DFT results

Calculations on substitutional O on the As site paired with an Al vacancy in B3 AlAs (charge -2, atom: Al with 1 O at 1.91 Å and 3 As at 2.48 to 2.52 Å, 1.9 Å from the defect) with HSE06 ΔSCF on r2SCAN geometries (remark: such values missed their lab check, which had only other elements; one k-point can split like atoms by about 0.3 eV) yield a binding-energy shift of the Al 2p photoemission peak from its position in the defect-free material of 0.49 eV.
With PBEsol ΔSCF on HSE06 geometries, we obtain for an Al atom (bonded to 4 O at 1.77 to 1.85 Å and 1 Cl at 2.36 Å; bonded to the added Cl; 0.3 Å into the amorphous InGaZnO4 from the interface) at an O vacancy with added 2 Cl (charge 0; 0.4 Å into the amorphous InGaZnO4 from the interface) in a stack of amorphous Al2O3 on amorphous InGaZnO4 (remark: atoms' shifts narrowly missed their lab check; one small model of the interface; includes a wider rearrangement of the stack; the frozen core made Al's shifts 12% off in test molecules; the band offset between the layers probably has the wrong sign) an Al 2p chemical shift from the average binding energy in the bulk-like region of the amorphous Al2O3 in the absence of the defect of -0.39 eV, an initial-state term of the Al 2p XPS chemical shift, measured from the mean peak position within the amorphous Al2O3 layer of the model without the defect of -0.12 eV and a final-state relaxation component of the aluminum 2p photoemission shift from the average line inside the amorphous Al2O3 before the defect is introduced of -0.27 eV.